DFT results

| Formula | Space group | System | Functional | Remark | Net magnetic moment [μB per atom] |
|---|---|---|---|---|---|
| AlMn<sub>5</sub>Nb<sub>4</sub> | P4/mmm, tetragonal | - | BEEF-vdW | - | 0.12 |
| Fe<sub>4</sub>ScP<sub>2</sub> | P4<sub>2</sub>/mnm, tetragonal | (001) facet, 5.3 Å thick film | GGA-PBEsol | - | 1.00 |
| CoO<sub>8</sub>Cl<sub>2</sub> | R-3, rhombohedral | - | r2SCAN+rVV10 | - | 0.27 |
| CuCo | Pmma, orthorhombic | - | r²SCAN | - | 0.94 |
| Ni<sub>3</sub>PtCo<sub>2</sub> | Amm2, orthorhombic | (010) facet, 5.1 Å thick film | HSEsol | doubtful: the run may have ended in a false, metastable or unconverged electronic or spin state | 1.22 |
| GaFeCsF<sub>6</sub> | P312, trigonal | (11-20) facet, 8.1 Å thick film | r2SCAN+rVV10 | - | 0.44 |
| Ga<sub>2</sub>Au<sub>3</sub>AgTi<sub>2</sub> | P4mm, tetragonal | - | r²SCAN | - | 0.27 |
| CrMn<sub>2</sub>GeN | I4/mcm, tetragonal | (100) facet, 5.2 Å thick film | HSE06 | - | 1.72 |
| NiPtFe<sub>4</sub> | P2/m, monoclinic | - | mBEEF | - | 2.07 |
| CrScAs<sub>2</sub> | R-3m, rhombohedral | (11-20) facet, 7.5 Å thick film | HSE06 | - | 0.86 |
| CoSnMgF<sub>6</sub> | P312, trigonal | (11-20) facet, 8.0 Å thick film | r2SCAN+rVV10 | - | 0.33 |
| Cs2MoOF5 | I4mm | (100) surface, 9.7 Å film | HSEsol | - | 0.11 |
| Cu<sub>5</sub>NiPt<sub>4</sub> | C2/m, monoclinic | (100) facet, 13.0 Å thick film | GGA-PBEsol | - | 0.12 |
| Fe<sub>2</sub>Mg | P6<sub>3</sub>/mmc, hexagonal | (10-10) facet, 12.4 Å thick film | HSE06 | doubtful: the cells may be in different spin or electronic states, so their differences needn't come from the stated change | 1.86 |
| U3RuRh2Sn3 | P-6 | - | LDA | - | 0.60 |
| ZrNiAl-type AlPdGd | - | (10-10) facet, 12.4 Å thick film | GGA-PBEsol | - | 2.40 |
| Cu<sub>2</sub>Ce<sub>2</sub>Mg | P4/mbm, tetragonal | - | LDA (VWN) | - | 0.07 |
| VCs<sub>2</sub>F<sub>4</sub> | I4/mmm, tetragonal | (001) facet, 7.3 Å thick film | r2SCAN+D3(BJ)-ATM | not the ground state | 0.43 |
| full-Heusler Mn<sub>2</sub>TiGe | Fm-3m, cubic | - | vdW-DF-cx | - | 0.49 |
| VZnO<sub>3</sub> | P-1, triclinic | (001) facet, 5.0 Å thick film | MS1 | - | 0.20 |
| Co<sub>3</sub>FeSc<sub>2</sub> | - | (10-10)-cut slab, about 8 Å thick, orientation given in the ordered crystal's axes, with niobium in place of the outermost scandium | HSE06 | - | 0.99 |
| neptunium dodecaboride | Fm-3m, cubic | (001) facet, 7.4 Å thick film | GGA-PBEsol | doubtful | 0.23 |
| NiPt<sub>3</sub>Co<sub>4</sub> | Immm, orthorhombic | (010) facet, 7.5 Å thick film | HSE06 | doubtful: the cells may be in different spin or electronic states, so their differences needn't come from the stated change | 1.34 |
| Zn<sub>3</sub>Ni<sub>2</sub>IrLa<sub>3</sub> | - | (10-10)-cut slab, about 12 Å thick, orientation given in the ordered crystal's axes, with cerium in place of the outermost lanthanum | GGA-PBEsol | - | 0.09 |
| MoWGe<sub>4</sub> | - | (110)-cut slab, around 9 angstroms thick, outermost molybdenum swapped out for vanadium | GGA-PBEsol | - | 0.15 |
| ZnGdAsO | P4/nmm, tetragonal | (100) facet, 3.9 Å thick film | r²SCAN | - | 1.75 |
| PdMnS<sub>2</sub> | R-3m, rhombohedral | (11-20) facet, 9.3 Å thick film | N12 | - | 0.69 |
| Cs2KNiF6 | Fm-3m | (110) surface, 12.5 Å film | HSE06 | - | 0.10 |
| NbCrS5 | P21/m | - | r2SCAN+rVV10 | - | 0.38 |
| Fe<sub>6</sub>MgGe<sub>4</sub> | - | (0001)-cut slab, around 13 Å in thickness, indices relative to the ordered structure's axes | GGA-PBEsol | - | 0.89 |
| SnNi<sub>6</sub>Rh<sub>8</sub>Ge | Cmmm, orthorhombic | - | r²SCAN | doubtful | 0.62 |
| ZnNi<sub>8</sub>Si<sub>2</sub> | Immm, orthorhombic | (001) facet, 5.3 Å thick film | r²SCAN | - | 0.25 |